Crystal; System; Functional; Remark; Formation energy with respect to 4 perovskite BaTiO₃ + 1 rock-salt BaO [meV per formula unit]
Ruddlesden–Popper (RP) compound Ba₅Ti₄O₁₃; stress σ = 0; r²SCAN+rVV10; not checked against measurements; -379.9